When Rb2MgGeO4 in I-4 is calculated with optPBE-vdW, the ΔEf is -2.21 eV/atom.
When La2Ge2Te in R-3m is calculated with LDA, the calculated VBM–CBM gap is 0.00 eV.